DFT results

## c-Si, interstitial scandium atom, spin magnetic moments of 1 and 2 μB in charge states +2 and +1, respectively
HISS results
remark: the spin is unsure
mass-weighted displacement ΔQ between charge states +2 and +1: 0.87 amu^½ Å
maximum ionic displacement between the +2 and +1 charge states: 0.06 angstrom

## amorphous InGaZnO₄ cooled from the melt at 3 K/ps, O atom (neighbours Zn at 1.95 Å (which has 4 O), In at 2.07 Å (5 O), In at 2.08 Å (4 O); 2.57 Å from the defect) at an O vacancy holding two H (charge 0; as two H on metals; the missing O was bonded to 2 In, 1 Ga and 1 Zn; nearest metals Ga at 1.7 Å, Zn at 2.0 Å, In at 2.2 Å, In at 2.6 Å and Zn at 3.3 Å)
HSE06 on r2SCAN geometries results
remark: such values missed their lab check; a learned potential made the glass
nuclear quadrupole coupling constant C_Q of ¹⁷O: 6.44 MHz
asymmetry parameter of the nuclear quadrupole interaction: 0.56

## amorphous oxide with a metal composition of In:Ga:Zn = 5:1:3, O atom (bonded to 3 In and 1 Zn at 2.07 to 2.21 Å), quenched structure 2, no defects
r2SCAN with semicore states results
remark: such values missed their lab check; a learned potential made the glass
nuclear quadrupole coupling constant C_Q of ¹⁷O: -2.63 MHz

## elementary step CO* -> C* + O* on the W(110) surface
RPBE//rev-vdW-DF2 results
remark: not checked against measurements
reaction energy for separately adsorbed reactants and products: -1.53 eV

## cristobalite-like GeSe₂ [I4̄2d], nitrogen atom occupying a selenium lattice site
r2SCAN+rVV10 with HSE06 band edges results
remark: a further charge may be stable; this method missed its lab check
upper limit of the stable charge-state range: 0.00 e
minimum stable charge state: -1 e

## rs-Ga₀.₇₅Sc₀.₂₅N with 8.33 cation% Al, σ = 0, single SQS configuration, Ga₃₂Sc₁₂Al₄N₄₈
DFT-LDA results
remark: the same calculation in r2SCAN+rVV10 missed its lab check
total energy difference with respect to the wurtzite phase: 404.7 meV per formula unit

## atomically rough fcc Al(111) (Al adatoms on random lattice sites, θ = 0.75 ML), arithmetic mean, n = 2 samples, simulation cell 111 Å² in area
PBEsol + Boltzmann transport results
remark: the same calculation in r2SCAN missed its lab check
drift-momentum loss fraction 1 − p on electron scattering (specular = 0): 0.878
one surface's contribution to (ρ − ρ0)d in a thick film: 7.84 μΩ cm nm

## In-Ga-O in the amorphous phase (In:Ga at. ratio 3:1), In atom (bonded to 6 O at 2.04 to 2.36 Å), quenched structure 1, no defects
r2SCAN meta-GGA results
remark: such values missed their lab check, which had only other elements; a learned potential made the glass
nuclear quadrupole interaction constant C_Q(¹¹⁵In): -319 MHz
asymmetry parameter of the nuclear quadrupole interaction: 0.79

## amorphous oxide with a metal composition of In:Ga:Zn = 3:2:1, O atom (bonded to 1 In, 1 Ga and 1 Zn; 3.07 Å from the defect) at an O vacancy holding one H (charge +1; as H on metal; the missing O was bonded to 3 In and 1 Ga; nearest metals In at 1.9 Å, In at 2.2 Å, In at 2.6 Å, Ga at 2.7 Å and In at 3.8 Å)
r2SCAN meta-GGA results
remark: such values missed their lab check; a learned potential made the glass
nuclear quadrupole coupling constant C_Q of ¹⁷O: 5.43 MHz
asymmetry parameter of the nuclear quadrupole interaction: 0.25

## Al-substituted rutile TiO₂ (16-f.u. supercell, 2 Al_Ti, 1 oxygen vacancy), lowest arrangement found, (001) film clamped to the lattice of RuO2, space group Fmm2, the ideal rutile cell's axes a ≤ b
DFT-LDA results
remark: not checked against measurements; the rutile cell can't hold a distortion that may lower it
lattice parameter a: 4.430 angstrom
b: 4.430 angstrom
lattice parameter c: 2.961 angstrom
formula-unit volume: 29.06 Å^3
maximum deviation from 90° of the angles between lattice vectors: 1.1 degrees

## organosilicate glass (SiCOH) with two methyl groups to three Si (modelled as Si27C18O45H54), reaction Si-CH3 + HF → Si-F + CH4 of one molecule with one Si-CH3 bond, at one 1.83 Å bond picked as typical, with the attacked Si bonded to 3 O and 1 C, and the leaving C to 3 H and 1 Si at angles of 110°, 110° and 113° to the bond, before the molecule comes
r2SCAN+rVV10 results
remark: the glass is a bond-switching model
Bader charge on the attacked Si atom: 3.16 e
q_Bader(leaving C): -0.77 e

## 2H-MoS2 (P63/mmc) with V on 4.17% of the Mo sites (7.7×10²⁰ cm⁻³), bulk layered crystal, periodic array of neutral dopants, at the undoped r2SCAN+rVV10 lattice, no spin-orbit coupling
TASK on r2SCAN+rVV10 geometries results
remark: the same calculation in HSE06 missed its lab check
hole optical effective mass: 0.863 mₑ
unscreened plasma frequency: 1.11 eV

## Nb₃Be₂ [P4/mbm], monocrystalline with (001) top facet, current flow in the plane of that facet and normal to [100], zero surface specularity
r2SCAN + a Boltzmann size-effect model results
remark: not checked against measurements; its bulk resistivity comes from a calculation that missed its lab check
ρ_film (5 nm, 295 K): 58.9 micro-ohm cm
ρ_film (10 nm, 295 K): 53.2 micro-ohm cm
ρ_film (20 nm, 295 K): 50.5 micro-ohm cm

## OH-terminated α-cristobalite SiO₂(101) with 4.9 single Si-OH groups per nm², band of the rock of CH3 bonded to O (4 modes per cell) at the reacting site after the step O-H* + Si(nPr)(OMe)3 → O-Si(nPr)(OMe)2* + MeOH, cell covering 1.6 square nanometres
r2SCAN+rVV10 results
remark: such values missed their lab check in r2SCAN+rVV10; the product may have lower forms
harmonic vibrational frequency of the band's lowest mode: 1173 cm-1
max. harmonic freq. in the band: 1209 cm-1

## clean Si0.75Ge0.25(001)-2×1, strained to the lattice of Si (−1.0%), reaction SiH3CH3(g) → SiH2CH3* + H* (dissociative adsorption) at the two atoms of one dimer (bare Ge and bare Ge), 2.36 nm² cell
RPBE//r2SCAN+rVV10 results
remark: not checked against measurements; one random arrangement of the alloy
reactant adsorption energy (negative if bound): 0.13 eV
E(product) − E(separated reactants): -0.85 eV

## reaction Ru(PhEt)(chd)* → Ru(chd)* + PhEt* on Ru(0001), PhEt: ethylbenzene, chd: 1,3-cyclohexadiene
harmonic transition-state theory on RPBE//rev-vdW-DF2 results
remark: the path may rise further; only an estimate, as no saddle converged; the reactant is unbound in this method, so this means little
log10 of the forward rate coefficient in s⁻¹ at 200 °C: -3.2
log10 of the forward rate coefficient in s⁻¹ at 300 °C: -0.3
log10 of the forward rate coefficient in s⁻¹ at 400 °C: 1.8

## alpha-Si3N4 [P31c], interstitial Au
r2SCAN with HSE06 band edges results
remark: a lower state may be missing; spin-orbit coupling matters here, and is left out; less sure for a partly filled d or f shell; the host's gap may be too narrow
transition level ε(+/0) measured from the VBM: 3.56 eV
transition level ε(+/0) measured down from the CBM: 2.57 eV
transition level ε(0/-) measured from the VBM: 3.87 eV
transition level ε(0/-) measured down from the CBM: 2.26 eV

## gaseous CF3CF=CH2, name: 2,3,3,3-tetrafluoropropene
ωB97X-D3(BJ) results
Hirshfeld fragment charge q(CH₂): 0.05 e
algebraically smallest Hirshfeld (stockholder) charge on an individual C atom not attached to H: 0.01 e
maximum partial charge (Hirshfeld) on one C with no bonded H neighbors: 0.21 e
charge on each fluorine atom by Hirshfeld partitioning: -0.06 e

## Al(C₂H₅)₃F* dissociation to Al(C₂H₅)₃* + F* on the IrAl(110) surface exposing both Al and Ir
RPBE//rev-vdW-DF2 results
remark: this method puts whole depositions too far uphill; a bond is so stretched that an adsorbate may be little more than its pieces
reaction energy for separately adsorbed reactants and products: 0.18 eV

## COOH(ads) → CO(ads) + OH(ads) on Mo₅Si₃(110) with Si termination
harmonic transition-state theory on RPBE//rev-vdW-DF2 results
log10 of the forward rate coefficient in s⁻¹ at 200 °C: 9.2
log10 of the forward rate coefficient in s⁻¹ at 300 °C: 9.9
log10 of the forward rate coefficient in s⁻¹ at 400 °C: 10.5
log10 of the reverse rate constant in s⁻¹ at 300 °C, per site at unit coverages: -0.3

## Sr₁₀Al₄Si₆O [Immm], r²SCAN geometry, a < b < c setting
r2SCAN meta-GGA results
specific Sharvin conductance, (001) plane: 0.0159 ×10¹⁵ S/m²
specific Sharvin conductance, (100) plane: 0.128 ×10¹⁵ S/m²
specific Sharvin conductance, (010) plane: 0.0129 ×10¹⁵ S/m²
specific Sharvin conductance, (110) plane: 0.120 ×10¹⁵ S/m²
specific Sharvin conductance, (101) plane: 0.123 ×10¹⁵ S/m²
specific Sharvin conductance, (011) plane: 0.0150 ×10¹⁵ S/m²

## free-standing (111) slab of monoclinic (P21/c) HfO₂ with 2 cation layers, 4 H₂O(ads) per side per cell, cell area 49 Å²
HSE06 on r2SCAN+rVV10 geometries results
remark: not checked against measurements; sensitive to the arrangement of H; the k-mesh can miss a band edge
mean ionization potential (IP) of the top and bottom surfaces: 7.21 eV
Eea averaged over the two sides: 1.08 eV
calculated energy gap (counting any surface states): 6.14 eV

## W solute at the Σ5 (210)[001] STGB in bcc Mo, solute coverage of 1.13 nm⁻²
RPBE results
remark: the same calculation in r2SCAN missed its lab check; the solute's site lies off the boundary plane
segregation energy at the most stable site, relative to the most stable site in bulk Mo (negative = bound): -0.01 eV

## V_O defect in the TiN(001)–a-Al₂O₃–TiN(001) sandwich, mixed Al/Ti site (2 Al, 1 Ti), 2.0 Å from the electrode's outermost plane at interface 2, 8.6×10¹³ cm⁻²
GGA-PBEsol results
remark: one site in one model
number of electrons transferred from the defect to the electrode (Bader): 0.41